Calculated properties

* beta-Si3N4 (P63/m), Al on Si's site next to O on N's site, charge 0, on the N site with 3 Si at 1.73 Å: r2SCAN meta-GGA Bader charge on a single N atom at 2.2 Å from the defect centre -2.31 e, mean QTAIM charge q(N) of 2 atoms 2.3 Å from the centre of the defect -2.32 e, mean QTAIM charge q(Si) of 2 atoms 2.3 Å from the centre of the defect 3.10 e, Bader charge on a single N atom at 2.8 Å from the defect centre -2.31 e, mean QTAIM charge q(N) of 2 atoms 3.0 Å from the centre of the defect -2.31 e, mean QTAIM charge q(Si) of 2 atoms 3.1 Å from the centre of the defect 3.09 e